Simulation summary

1. monoclinic CsHSO4: r2SCAN electron Fröhlich parameter α_e 4.69, electron polaron stabilization energy 154 meV, e⁻ polaron eff. mass 1.7 mₑ, hole Fröhlich coupling constant 28.8, effective longitudinal optical phonon frequency 31 meV
2. CsCd(NO2)3 in R3: r2SCAN root-mean-square displacement of oxygen along the c axis at 298 K 0.165 Å, rms displacement of O perpendicular to c at 298 K 0.163 Å
3. ZnGa2O4 in Imma: r2SCAN square root of the per-axis mean-square displacement (MSD) of Zn at 298 K 0.072 Å, square root of the per-axis mean-square displacement (MSD) of Ga at 298 K 0.061 Å, square root of the per-axis mean-square displacement (MSD) of O at 298 K 0.068 Å
4. MgScO(BO3) in Pnma, electrons: r²SCAN + SOC Seebeck coefficient at 600 K and a carrier concentration of 1e+18 cm⁻³ -714 μV K⁻¹, Seebeck coefficient at 600 K and a carrier concentration of 1e+19 cm⁻³ -516 μV K⁻¹, Seebeck coefficient at 600 K and a carrier concentration of 1e+20 cm⁻³ -318 μV K⁻¹, Seebeck coefficient at 600 K and a carrier concentration of 1e+21 cm⁻³ -122 μV K⁻¹